Simulation summary

Task: estimate the PBE+D3(BJ) result for CdCl2 (cadmium chloride) (space group #166) (+1% equibiaxial strain in (0001)).
Answer: strain perpendicular to the (0001) plane -1.018 %

Q: What does PBEsol give for ZnS (zinc sulfide) (space group #186) (+1.6% equibiaxial strain in (0001))?
A: The strain perpendicular to the (0001) plane is -1.014 %.

Q: What does r²SCAN give for Ga6N3P2As (space group #156) (+1.2% equibiaxial strain in (0001))?
A: The strain perpendicular to the (0001) plane is -0.559 %.

Q: What does PBE give for Ga3AlO6 (space group R3) (-1% biaxial strain in the (0001) plane)?
A: The strain perpendicular to the (0001) plane is 0.669 %.